Br3Cu (P3_121) by HSE => calculated direct gap E_g^dir 0.56 eV